When Hf₄CuSi₄ in C2/m (r2SCAN-relaxed structure, b < c < a) is calculated with PBEsol + Boltzmann transport with a constant mean free path (remark: the same calculation in r2SCAN missed its lab check), the ordinary weak-field Hall coefficient at 295 K (negative if electron-like) (averaged over directions) is 6.47 ×10⁻¹⁰ m³/C.
When CaAu₂ in Imma (relaxed using the r2SCAN functional, a the shortest axis and c the longest) is calculated with r²SCAN + Boltzmann transport with a constant relaxation time (remark: this method missed its lab check on Hall coefficients for a constant mean free path), the ordinary weak-field Hall coefficient at 295 K (negative if electron-like) (field along a) is -3.94 ×10⁻¹⁰ m³/C, the ordinary weak-field Hall coefficient at 295 K (negative if electron-like) (field along b) is -1.13 ×10⁻¹⁰ m³/C, the ordinary weak-field Hall coefficient at 295 K (negative if electron-like) (field along c) is -2.25 ×10⁻¹⁰ m³/C and the ordinary weak-field Hall coefficient at 295 K (negative if electron-like) (averaged over directions) is -2.44 ×10⁻¹⁰ m³/C.